SnI4 adsorbed on bare Cu(111) (coverage 1.14 per nm², reacted: split into SnI2 (on Cu) and 2 × I (on Cu), 2 I-Sn bonds opened) was studied in rev-vdW-DF2, where its closest bonding distance of adsorbate Sn to surface Cu equals 2.61 angstrom.